alpha-Al2O3, phosphorus at the oxygen position (PO), charge q = 0, spin moment 1 μ_B, n_def = 1×10²⁰ cm⁻³, orientationally averaged by r2SCAN + T-matrix and Boltzmann transport (remark: this method missed its lab check; leaves out scattering by the defect's spin or reorientation) => lattice thermal conductivity at 300 K (free paths limited by boundaries to 20 nm) 10.6 W/(m K), lattice thermal conductivity at 300 K (free paths limited by boundaries to 100 nm) 16.5 W/(m K), lattice thermal conductivity at 300 K (free paths limited by boundaries to 1000 nm) 24.3 W/(m K)
diamond cubic Si [#227], gallium-vacancy pair (GaSi–VSi), total magnetic moment 0 μB for q = +1 and 1 μB for q = 0 by HISS (remark: the carrier changes its orbital on the way; such barriers missed their lab check, and real ones can be far lower) => classical capture barrier from the configuration-coordinate curves (hole capture at charge 0) 0.10 eV
gaseous SiH3Et, name: ethylsilane by ωB97X-D3(BJ) => Si-H distance (center to ligand) 1.486 Å, Si-C distance (center to ligand) 1.876 Å, smallest C-Si-H angle 110 degrees, largest C-Si-H angle 111 degrees, smallest H-Si-H angle 108 degrees, largest H-Si-H angle 109 degrees
amorphous Si3N4 with 4.3 NH2 and 4.3 NH per nm², reaction [C5H7O2]* + TiCl4 → Cl* + [C5H7O2]TiCl3 at a full inhibitor layer of acetylacetone (enol) (bound by Hacac + NH2* → C5H7O2* + NH3; 3.4 per nm²), less one molecule per cell,, 1.16 nm² cell, gas at 10 Pa by transition-state theory on optB88-vdW//r2SCAN+rVV10 (remark: not checked against measurements; its edge-sharing tetrahedra may be unusually reactive; one patch of a glass that a learned potential made; the slab has a lower form; with estimated vibrations) => log10 of the net rate per site in s⁻¹, ignoring competing reactions (150 °C) -18.9, log10 of the net rate per site in s⁻¹, ignoring competing reactions (250 °C) -15.5, log10 of the net rate per site in s⁻¹, ignoring competing reactions (350 °C) -13.2
gas-phase dissociative electron attachment e⁻ + OEt → C2H5⁻ + O, parent molecule: ethoxyl radical by B2GP-PLYP-D3(BJ)//ωB97X-D3(BJ) (remark: not checked against measurements; a structure keeps a stray imaginary mode) => thermochemical threshold energy at 0 K 4.17 eV
O on N's site in a stack of monoclinic HfO2(001) between TaN(001) electrodes, 4.3 Å inside the electrode from interface 1, at a site bonded to 6 Ta, 7.5×10¹³ per cm² by DFT-r2SCAN (remark: one site in one model) => length of the O atom's shortest bond, to Ta 2.22 Å
bond scission in a free Sn(SiH3)2 molecule to form Sn(SiH3) and SiH3 by PBE0-D3(BJ)//ωB97X-D3(BJ) (remark: not checked against measurements) => bond dissociation energy at 0 K 2.20 eV
Ge-I, substitutional platinum dopant (PtGe), total magnetic moment 0 μB for q = 0 and 1 μB for q = -1 by DFT-HSE06 (remark: the spin is unsure; such values missed their lab check) => relaxation energy (charge 0, from the geometry of charge -1) 0.15 eV, Huang Rhys factor (charge 0, from the geometry of charge -1) 17, effective phonon energy (charge 0, along the 0/-1 configuration coordinate) 9 meV, relaxation energy (charge -1, from the geometry of charge 0) 0.11 eV, Huang Rhys factor (charge -1, from the geometry of charge 0) 15, effective phonon energy (charge -1, along the 0/-1 configuration coordinate) 7 meV
BN [#216], carbon at the nitrogen position (CN), charge 0, spin 1/2, about C3v symmetry, nucleus: B with 4 N at 1.56 to 1.57 Å, 2.91 Å from the atom with the most spin, mean of 3 alike by DD-PBE0 on HSE06 geometries => isotropic ¹¹B hyperfine coupling a -3.10 MHz, axial ¹¹B hyperfine coupling b (A∥ = a + 2b) 0.53 MHz, quadrupole coupling eQVzz/h of ¹¹B 0.08 MHz, net spin on the atom (in its Voronoi cell) -0.002 electrons
InGaZnO4 (amorphous, quench rate = 3 K/ps), Ga atom (bonded to 4 O; 1.83 Å from the defect) at an O vacancy holding one H (charge +1; as H on metal; the missing O was bonded to 2 Ga and 1 Zn; nearest metals Ga at 1.8 Å, Ga at 2.0 Å, Zn at 2.7 Å, Zn at 2.9 Å and Zn at 3.2 Å) by HSE06 on r2SCAN geometries (remark: such values missed their lab check; a learned potential made the glass) => quadrupole coupling C_Q of ⁷¹Ga 27.6 MHz
the gas-phase dissociative electron attachment e⁻ + AlCl(SH) → Al(SH) + Cl⁻ by PBE0-D3(BJ)//ωB97X-D3(BJ) (remark: not checked against measurements) => thermochemical threshold energy at 0 K -0.10 eV
LaNi9Si2 [#141], at the r2SCAN equilibrium geometry by DFT-PBEsol => mean Fermi velocity 2.84 ×10⁵ m/s
reaction Al(CH3)2(Cp)* → Al(CH3)(Cp)* + CH3* on Al-terminated RuAl(100) by rev-vdW-DF2 (remark: this method missed its lab check) => activation barrier from the adsorbed reactant 0.76 eV, energy of the transition state relative to the gas-phase reactant -0.86 eV
the gas-phase ion-pair formation e⁻ + Si(iPr)3 → Si(iPr)2⁻ + iPr⁺ + e⁻ by B2GP-PLYP-D3(BJ)//ωB97X-D3(BJ) (remark: not checked against measurements) => thermochemical threshold energy at 0 K 9.03 eV
exit-channel complex of the gas-phase RhF6 + AlH3 → RhHF5 + AlH2F ligand exchange, multiplicity = 4 by ωB97X-D3(BJ) => net spin population on the first reactant's atoms 2.07
a-InGaO (In:Ga = 2:1), O vacancy (charge +1; the missing O was bonded to 2 In and 1 Ga; nearest metals Ga at 1.8 Å, In at 2.2 Å, In at 2.6 Å, In at 3.2 Å and In at 3.4 Å) by LAK on r2SCAN geometries (remark: not checked against measurements; a learned potential made the glass; it may ionize in a larger cell; this form is never the stable one in HSE06) => standard deviation of the whole ESR pattern from In, Ga and H hyperfine splittings 93.9 mT, standard deviation of the whole ESR pattern from In, Ga and H hyperfine splittings (without the nucleus that adds most) 60.8 mT, participation ratio of the spin (as a share of a cell of about 180 atoms) 0.050